First-principles data

- Na6InF12 in R-3, No. 148: r2SCAN E above hull 31 meV/atom, E_coh per atom 3.48 eV per atom, mass per unit volume 3.03 g/cc